Simulation summary

- orthorhombic CdHg₃Zn₄Te₈ in Pmm2, neutral V_Zn (site 1 of 3), 32-atom cell, from the pure elements: r²SCAN defect formation energy 2.3 eV
- orthorhombic Rb₂PdF₂Cl₂ in Pmm2, neutral V_Cl, 28-atom cell, from the pure elements: SevenNet-0 (machine-learned potential) defect formation energy 1.5 eV
- tetragonal CoIn₆ in P4/mmm, neutral V_Co, 28-atom cell, In-rich: BEEF-vdW (remark: doubtful: it includes the strain energy of another functional's geometry) defect formation energy 0.4 eV
- trigonal ordered Sn₀.₃₁₂₅Ge₀.₃₇₅Si₀.₃₁₂₅ in P3m1, neutral V_Ge (site 1 of 6), 64-atom cell, from the pure elements: r2SCAN+D3(BJ) defect formation energy 3.3 eV
- trigonal Hf₂Zr₂SnSe₁₀ in P3̄m1, neutral V_Zr, 45-atom cell, from the pure elements: rev-vdW-DF2 defect formation energy 7.3 eV
- tetragonal SrRuAgP in P4/nmm, neutral V_Ru, 32-atom cell, from the pure elements: r²SCAN defect formation energy 2.1 eV
- cubic Ba₂WInO₆ in Fm3̄m, neutral Hᵢ, 30-atom cell, from the pure elements: HSE (remark: doubtful: it includes the strain energy of another functional's geometry) defect formation energy 1.9 eV
- cubic Y₆In₂CO in Fm3̄m, neutral Cᵢ, 30-atom cell, from the pure elements: r²SCAN defect formation energy 0.7 eV